Calculated properties

Task: estimate the r2SCAN ΔSCF result for W on Mo's site in 2H-MoS2 (space group P63/mmc) (2H polytype, at the measured lattice, charge 0, atom: S with 1 W at 2.40 Å and 2 Mo at 2.41 Å, 2.4 Å from the defect) (remark: such values missed their lab check, which had only other elements).
Answer: S 2p core-level binding energy shift from the defect-free crystal 0.06 eV, S 2p initial-state CLS vs. defect-free bulk 0.01 eV and final-state contribution to the S 2p core-level shift relative to the perfect crystal 0.05 eV

Q: What does PBEsol ΔSCF on r2SCAN geometries give for Ga on Si's site next to S on O's site in alpha-quartz SiO2 (space group P3221) (charge -1, atom: S with 1 Si at 2.04 Å and 1 Ga at 2.20 Å, part of the defect) (remark: such values missed their lab check, which had only other elements)?
A: The S 2p core-level shift with respect to S_O in the 0 charge state is -1.45 eV.